Task: estimate the r2SCAN meta-GGA result for tetragonal ScPd5Ga (P4/mmm).
Answer: mean Bader basin volume (Sc) 10.0 Å³, mean Bader basin volume (Pd) 18.1 Å³ and mean Bader basin volume (Ga) 11.5 Å³